Computed values

[r2SCAN] Cd3 Mn1 Se4 (R3m) (remark: not the ground state; without LO-TO splitting): ω_max(Γ) = 226 cm^-1
[PBEsol] Cs1 K2 P2 Rb1 Zn1 (R3m) (remark: without LO-TO splitting): ω_max(Γ) = 413 cm^-1
[MACE-MPA-0 (machine-learned potential)] Pd5 Ta1 (Cmmm), (010) biaxial strain, ε = +1.6% (remark: without LO-TO splitting): ω_max(Γ) = 196 cm^-1
[MACE-MPA-0 (machine-learned potential)] Hf2 Mo1 Ni1 (P4/mmm), keeping the Hf2MoPd lattice (remark: without LO-TO splitting): ω_max(Γ) = 189 cm^-1
[MACE-MPA-0 (machine-learned potential)] Ti2Co (I4/mcm) (remark: without LO-TO splitting): ω_max(Γ) = 243 cm^-1
[PBEsol] Cu1 Ir1 S4 Si1 (Imma) (remark: without LO-TO splitting): ω_max(Γ) = 472 cm^-1
[PBEsol] Al1 Cd8 (I4/mmm) (remark: without LO-TO splitting): ω_max(Γ) = 160 cm^-1
[BEEF-vdW] C1 Hf1 N1 Nb1 (P4/mmm) (remark: without LO-TO splitting): ω_max(Γ) = 561 cm^-1
[r2SCAN] Nb1 V1 W1 (P-3m1) (remark: without LO-TO splitting): ω_max(Γ) = 273 cm^-1
[r2SCAN] Pt1 Ti3 Zn2 (P4mm) (remark: without LO-TO splitting): ω_max(Γ) = 295 cm^-1
[HSE06] Cu1 Ir2 Zr1 (P4/mmm) (remark: without LO-TO splitting): ω_max(Γ) = 219 cm^-1
[PET-MAD-S 1.6 (machine-learned potential)] Al2 B2 Mg1 O7 (R32) (remark: without LO-TO splitting): ω_max(Γ) = 1269 cm^-1